First-principles data

crystal & space group & system & theory & remark & result \\
\hline
zinc silicon nitride (ZnSiN$_2$) & P3m1, no. 156 & substitutional Ga on the Zn site, 1-in-9 replacement & GGA-PBE & doubtful: the moment doesn't fit the electron count, so bands are partly filled on this k-mesh & net spin moment of the cell 0.531 μB; largest spin moment on one atom 0.016 μB \\
TaNbO5 & Pm & neutral O vacancy (site 5 of 5), 28-atom cell & GGA-PBE & doubtful: the moment doesn't fit the electron count, so bands are partly filled on this k-mesh & net spin moment of the cell 1.314 μB; largest spin moment on one atom 0.568 μB \\
ordered Ba$_{0.5}$Sr$_{0.5}$TiO$_3$ & I4mm, no. 107 & neutral Ti vacancy, 30-atom simulation cell & GGA-PBEsol & doubtful: the moment doesn't fit the electron count, so bands are partly filled on this k-mesh & net spin moment of the cell 3.77 μB; largest spin moment on one atom 0.458 μB \\
cesium zirconium iodide (Cs$_2$ZrI$_6$) & Fm$\bar{3}$m, no. 225 & substitutional Sb on the Zr site, 1-in-4 replacement & r²SCAN & - & net spin moment of the cell 1.003 μB; largest spin moment on one atom 0.125 μB \\
α-vanadium pentoxide & - & substitutional N on the O site (1-fold site), 5% N doping & PBE+D3(BJ) & - & net spin moment of the cell 1 μB; largest spin moment on one atom 0.470 μB \\
MgZn2O3 & I-4m2 & Cu substituting for Mg, 1 in 5 & GGA-PBE & - & net spin moment of the cell 1 μB; largest spin moment on one atom 0.548 μB \\
wurtzite magnesium telluride & - & neutral Li interstitial, 36-atom simulation cell & DFT-LDA & doubtful & net spin moment of the cell 0.162 μB; largest spin moment on one atom 0.007 μB \\
monoclinic aluminum niobate & - & substitutional As on the O site (site 2 of 4), 1-in-32 replacement & GGA-PBE & doubtful & net spin moment of the cell 0.111 μB; largest spin moment on one atom 0.030 μB \\
ordered In$_{0.5}$Ga$_{0.25}$Al$_{0.25}$P & Pmm2, no. 25 & neutral Ga vacancy, 32-atom simulation cell & GGA-PBE & doubtful: the moment doesn't fit the electron count, so bands are partly filled on this k-mesh & net spin moment of the cell 1.889 μB; largest spin moment on one atom 0.154 μB \\
In4Ga3AlN8 & P-4 & neutral N interstitial, 32-atom cell & GGA-PBE & - & net spin moment of the cell 1.062 μB; largest spin moment on one atom 0.447 μB \\
Cd2 Mg1 O6 Zn3 & P3m1, no. 156 & substitutional Al on the Zn site (site 3 of 3), 16.7% Al doping & HSE & doubtful & net spin moment of the cell 0.000 μB; largest spin moment on one atom 0.000 μB \\
WVS2Se2 & P-6m2 & neutral Se vacancy, 24-atom cell & DFT-LDA & - & net spin moment of the cell 0.009 μB; largest spin moment on one atom 0.002 μB; spin polarisation near the Fermi level -13.95 % \\
KAuF4 & I4/mcm & neutral K vacancy, 24-atom cell & PBE+D3(BJ) & - & net spin moment of the cell 1 μB; largest spin moment on one atom 0.109 μB \\
LaY2LuO6 & Pm & Hf substituting for Y (7-fold site), 1 in 6 & GGA-PBEsol & - & net spin moment of the cell 1 μB; largest spin moment on one atom 0.066 μB \\
ordered CdS$_{0.875}$Se$_{0.125}$ & Cmmm, no. 65 & neutral Cd vacancy (site 4 of 4), 32-atom simulation cell & DFT-LDA & doubtful & net spin moment of the cell 0.333 μB; largest spin moment on one atom 0.048 μB \\
ordered Ga$_{0.75}$Al$_{0.25}$P & Amm2, no. 38 & neutral P vacancy (next to 1 Al and 3 Ga), 32-atom simulation cell & GGA-PBE & doubtful: the moment doesn't fit the electron count, so bands are partly filled on this k-mesh & net spin moment of the cell 0.576 μB; largest spin moment on one atom 0.046 μB \\
Ga3 N8 V3 & Pm, no. 6 & neutral H interstitial, 28-atom simulation cell & revPBE & - & net spin moment of the cell 1 μB; largest spin moment on one atom 0.497 μB \\
hafnium silicate (HfSiO$_4$) & Cmmm, no. 65 & neutral Si vacancy, 24-atom simulation cell & GGA-PBE & - & net spin moment of the cell 3.978 μB; largest spin moment on one atom 0.337 μB \\
Hf1 Se4 Sn1 & P$\bar{3}$m1, no. 164 & substitutional Cl on the Se site (next to 3 Hf), 1-in-16 replacement & r2SCAN+D3(BJ) & doubtful & net spin moment of the cell 0.334 μB; largest spin moment on one atom 0.062 μB \\
GeSi5N8 & Pm & neutral N vacancy (site 1 of 8), 28-atom cell & PBE+D3(BJ) & doubtful & net spin moment of the cell 1 μB \\
cobalt chloride (CoCl$_2$) & - & substitutional Li on the Co site in a sheet, 14.3% Li doping & LDA (VWN) & - & net spin moment of the cell 19 μB; largest spin moment on one atom 2.511 μB \\
ordered Sn$_{0.2}$Si$_{0.8}$C & P3m1, no. 156 & substitutional Bi on the Sn site, 1-in-4 replacement & r²SCAN & - & net spin moment of the cell 1 μB; largest spin moment on one atom 0.292 μB \\
O6 Pb1 Sr1 Ti2 & Pmm2, no. 25 & substitutional N on the O site (site 2 of 4), 8.33% N doping & LDA+U & - & net spin moment of the cell 1 μB; largest spin moment on one atom 0.533 μB \\
Ga5AlN6 & Cm & neutral N vacancy (site 1 of 6), 36-atom cell & GGA-PBEsol & doubtful: the moment doesn't fit the electron count, so bands are partly filled on this k-mesh & net spin moment of the cell 0.554 μB; largest spin moment on one atom 0.086 μB \\
barium aluminum tantalate (Ba$_2$AlTaO$_6$) & P4/mmm, no. 123 & substitutional Zn on the Al site, 1-in-4 replacement & GGA-PBEsol & - & net spin moment of the cell 0.999 μB; largest spin moment on one atom 0.133 μB \\
Al1 Hg1 In1 Te4 & I$\bar{4}$, no. 82 & neutral Te antisite on the In site, 35-atom simulation cell & GGA-PBEsol & - & net spin moment of the cell 0.934 μB; largest spin moment on one atom 0.177 μB \\
matlockite-type BaFI & P4/nmm & neutral I interstitial, 24-atom cell & GGA-PBE & doubtful & net spin moment of the cell 0.333 μB; largest spin moment on one atom 0.086 μB \\
layered hexagonal aluminum nitride & - & neutral native N interstitial, 48-atom simulation cell & revPBE & - & net spin moment of the cell 1 μB; largest spin moment on one atom 0.306 μB \\
ordered In$_{0.25}$Al$_{0.75}$Sb$_{0.5}$As$_{0.5}$ & C2, no. 5 & substitutional S on the Sb site, 1-in-8 replacement & HSE06+D4 & doubtful & net spin moment of the cell 0.500 μB; largest spin moment on one atom 0.054 μB \\
Al1 Co1 Cu1 Ru1 & I$\bar{4}$m2, no. 119 & substitutional Ga on the Cu site, 1-in-8 replacement & GGA-PBEsol & doubtful & net spin moment of the cell 12.93 μB \\
Ga1 O6 Sc3 & R$\bar{3}$, no. 148 & neutral Sc vacancy (site 1 of 2), 40-atom simulation cell & r2SCAN+D3(BJ)-ATM & - & net spin moment of the cell 3 μB; largest spin moment on one atom 0.314 μB \\
Mg3CdH5F3 & Amm2 & neutral H vacancy (site 2 of 2), 24-atom cell & DFT-LDA & doubtful: the moment doesn't fit the electron count, so bands are partly filled on this k-mesh & net spin moment of the cell 0.719 μB; largest spin moment on one atom 0.084 μB \\